Computed values

monoclinic AgMo₄Ru₅ (No. 12) by PBEsol => lowest optical phonon at the zone centre (negative if imaginary) 77.21 cm⁻¹
tetragonal MnScSi (No. 129) by LDA => lowest optical phonon at the zone centre (negative if imaginary) 146.1 cm⁻¹
tetragonal CoGeRh₂ (No. 139) by PET-OMat-S (machine-learned potential) => lowest optical phonon at the zone centre (negative if imaginary) 105.3 cm⁻¹
monoclinic Ag₂GaGeO₆Y (No. 5) by MACE-MPA-0 (machine-learned potential) => lowest optical phonon at the zone centre (negative if imaginary) 52.26 cm⁻¹
tetragonal IrNb₄Ti₅ (No. 123) by PET-OMAD-S (machine-learned potential) => lowest optical phonon at the zone centre (negative if imaginary) 34.57 cm⁻¹
cubic AlCu₂Y (No. 225) by PET-OMAD-S (machine-learned potential) => lowest optical phonon at the zone centre (negative if imaginary) 106.8 cm⁻¹
tetragonal Fe₄NiTi₅ (No. 123) by SevenNet-0 (machine-learned potential) => lowest optical phonon at the zone centre (negative if imaginary) 44.24 cm⁻¹
tetragonal Fe₂NiSn (No. 123), on the lattice of Ir2NiSn by r2SCAN => lowest optical phonon at the zone centre (negative if imaginary) 86.92 cm⁻¹
C8H10 (Pbca), -3% biaxial strain in the (100) plane by r²SCAN+D3(BJ) => lowest optical phonon at the zone centre (negative if imaginary) 18.60 cm⁻¹
triclinic C₄H₆O₂S₂ (No. 2) by r²SCAN+D3(BJ) => lowest optical phonon at the zone centre (negative if imaginary) 49.88 cm⁻¹
monoclinic CCr₂Sc₂Si₂ (No. 12) by SevenNet-l3i5 (machine-learned potential) (remark: doubtful: it relaxed to a cell whose proportions differ from the given one's by over 8%) => lowest optical phonon at the zone centre (negative if imaginary) 130.5 cm⁻¹
rhombohedral CoIr₄ (No. 166) by MACE-MPA-0 (machine-learned potential) => lowest optical phonon at the zone centre (negative if imaginary) 68.95 cm⁻¹
monoclinic Br₂OS (No. 11) by MACE-MPA-0+D3(BJ) (machine-learned potential) => lowest optical phonon at the zone centre (negative if imaginary) 23.97 cm⁻¹
hexagonal BaMgSi (No. 194) by MACE-MPA-0 (machine-learned potential) => lowest optical phonon at the zone centre (negative if imaginary) 65.29 cm⁻¹
tetragonal AsLuSb (No. 129) by r2SCAN => lowest optical phonon at the zone centre (negative if imaginary) -28.04 cm⁻¹
urea phase I (CH₄N₂O), at 6 GPa by HSE06+D3 => lowest optical phonon at the zone centre (negative if imaginary) -61.97 cm⁻¹
monoclinic Co₃FePt (No. 11) by EAM (force field) => lowest optical phonon at the zone centre (negative if imaginary) 91.84 cm⁻¹
rhombohedral Li₆O₆U (No. 166), +2% biaxial strain in the (0001) plane by r²SCAN+D4 => lowest optical phonon at the zone centre (negative if imaginary) 60.93 cm⁻¹, mean electronic relative permittivity 3.033, long-wavelength refractive index (mean over directions) 1.742, birefringence (extraordinary less ordinary index) -0.077
trigonal CaO₆SeTi (No. 149) by PBEsol => lowest optical phonon at the zone centre (negative if imaginary) 96.46 cm⁻¹, mean electronic relative permittivity 4.476, long-wavelength refractive index (mean over directions) 2.116, birefringence (extraordinary less ordinary index) -0.427
Ca2MgCu2 (Immm) by PBEsol => lowest optical phonon at the zone centre (negative if imaginary) 103.3 cm⁻¹
PdIr2Si2 (P-3m1) by PBEsol => lowest optical phonon at the zone centre (negative if imaginary) 111.5 cm⁻¹
orthorhombic AuGaSe₂ (No. 72) by PET-OMat-S+D3(BJ) (machine-learned potential) => lowest optical phonon at the zone centre (negative if imaginary) -45.96 cm⁻¹
trigonal Ir₃MoSi₅ (No. 156) by PET-OMat-S (machine-learned potential) => lowest optical phonon at the zone centre (negative if imaginary) 61.28 cm⁻¹
monoclinic H₂Na₂Te (No. 15) by PBEsol => lowest optical phonon at the zone centre (negative if imaginary) 43.78 cm⁻¹, mean electronic relative permittivity 4.491, long-wavelength refractive index (mean over directions) 2.119